First-principles data

| Crystal | System | Functional | Remark | Result |
|---|---|---|---|---|
| gas-phase reaction [InMe2(vinyl)]2 → 2 InMe2(vinyl) | - | a collision-limit estimate on PBE0-D3(BJ) | not checked against measurements; at the collision or kT/h limit | upper bound on log10(k∞/s⁻¹) at 400 °C 13.1 |
| non-crystalline SiO2 with 4.1 surface OH per nm² | reaction O-H* + (O)2SiHCl* → (O)3SiH* + HCl (later ligand exchange; following O-H* + SiHCl3 → O-SiHCl2* + HCl and then O-H* + O-SiHCl2* → (O)2SiHCl* + HCl; the grafted Si is bonded to two O of the surface), cell cross-section 1.45 nm² parallel to the surface | r2SCAN+rVV10 | one patch of a glass that a learned potential made | zero-point energy difference between transition state and initial state -0.14 eV |
| H2/Ir(211) adsorption system | - | RPBE//rev-vdW-DF2 | the same calculation in rev-vdW-DF2 missed its lab check; some starts fell apart, so it may be short-lived | chemisorption or physisorption energy (negative if bound) 0.02 eV |
| amorphous In2O3 | O atom (of a hydroxyl; neighbours In at 2.23 Å (which has 6 O), In at 2.28 Å (6 O), In at 2.29 Å (6 O); H at 0.986 Å; 0.99 Å from the defect) at interstitial H (charge +1; as a hydroxyl; nearest metals In at 2.9 Å, In at 2.9 Å, In at 2.9 Å, In at 3.1 Å and In at 3.1 Å), 1 eV broadening, energy scale calibrated to ZnO's measured peak | r2SCAN with a full core hole | not checked against measurements; a learned potential made the glass | O K-edge XANES peak height (absolute cross section, peak 1 of 2) 0.95 Mb; O K-edge XAS intensity at the top of peak 2 of 2 (as a cross section) 1.20 Mb |
| extra Cu atom in organosilicate glass (SiCOH) with one methyl group to each Si | charge state 0, averaged over cells | DD-PBE0 on r2SCAN geometries | not checked against measurements; the glass is a bond-switching model; charge or spin leaves the guest in some cells; a lower path may be missing | Em for migration 10 Å away from the lowest-energy site 1.45 eV |
| lone copper adatom on a pseudomorphic Ir monolayer film on Ru(0001) | - | r2SCAN+rVV10 | the added element's arrangement is assumed | shortest adatom–Ir bond length at the global-minimum site 2.50 Å; Δz from the clean surface's topmost atom, at the most stable binding site 1.94 Å; Bader charge in the ground-state adsorption site 0.29 e; absolute Hirshfeld spin moment of the adatom at its most stable site 0.00 μB; ΔE_hcp-fcc -0.006 eV |
| HfO2 with the monoclinic P21/c structure, La acceptors on 12.5% of the cation sublattice, O-site vacancies (3.12%) providing charge compensation | on a (001) polar-phase template at -2% epitaxial strain, in its own energetically favored orientation, one Hf28La4O62 quasirandom configuration | DFT (r2SCAN) | not checked against measurements | average clamped static dielectric constant 18.8; clamped static out-of-plane κ for the long axis along the film normal and the 2-fold axis in the film plane 16.8; ε∞ (mean) 4.52; smallest principal static relative permittivity, strain-clamped 16.6; median principal value of the static relative permittivity tensor, constant strain 18.9; highest principal component of the static clamped-strain permittivity 20.9 |
| gaseous GeF2 | name: difluorogermylene | B2GP-PLYP-D3(BJ)//ωB97X-D3(BJ) | - | VIE 11.86 eV |